DFT results

Ge-N bond-breaking reaction in wet etching of an oxidized germanium nitride surface (modeled as the cluster Ge(OH)3-NH2) by aqueous OH⁻, with 3 extra explicit water molecules and 1 M etchant, via an associative route / ωB97M-V/SMD//B3LYP-D4 (remark: this method missed its lab check) / Int3 adduct free energy vs. free reactants (25 °C): -15.9 kJ mol⁻¹ / Gibbs free energy of the fourth transition state (Ge-N bond cleavage) relative to the separated reactants at 25 °C: -12.1 kJ mol⁻¹ / relative Gibbs energy of the post-reaction complex (25 °C, separated reactants as zero): -26.3 kJ mol⁻¹
Si–O bond cleavage in Si(OSiH3)(OH)2-OSiH3 (a cluster model of SiO2) by HF together with H3O⁺ in aqueous solution, explicit solvation by 3 extra waters, 1 molar etchant in preassociated form, associative channel / ωB97M-V/SMD//B3LYP-D4 (remark: this method missed its lab check) / Int3 adduct free energy vs. free reactants (25 °C): 34.9 kJ mol⁻¹ / Gibbs free energy of the fourth transition state (Si-O bond cleavage) relative to the separated reactants at 25 °C: 40.6 kJ mol⁻¹ / relative Gibbs energy of the post-reaction complex (25 °C, separated reactants as zero): 19.6 kJ mol⁻¹
cleavage of the Si–N bond by H3PO4 in water for the Si(NH2)3-N(CH3)SiH3 cluster model of SiCN, with 3 extra explicit water molecules and 1 M etchant, via an associative route / ωB97M-V/C-PCM//B3LYP-D4 (remark: this method missed its lab check) / Int3 adduct free energy vs. free reactants (25 °C): -43.1 kJ mol⁻¹ / Gibbs free energy of the fourth transition state (Si-N bond cleavage) relative to the separated reactants at 25 °C: -24.6 kJ mol⁻¹ / relative Gibbs energy of the post-reaction complex (25 °C, separated reactants as zero): -48.2 kJ mol⁻¹
two-HF pathway for Si–O cleavage in the Si(OH)F2-OSiH3 model of SiO2 in aqueous solution, explicit solvation by 3 extra waters, 1 molar etchant in preassociated form, associative channel / ωB97M-V/C-PCM//B3LYP-D4 (remark: this method missed its lab check; a structure keeps a stray imaginary mode) / Int3 adduct free energy vs. free reactants (25 °C): 18.9 kJ mol⁻¹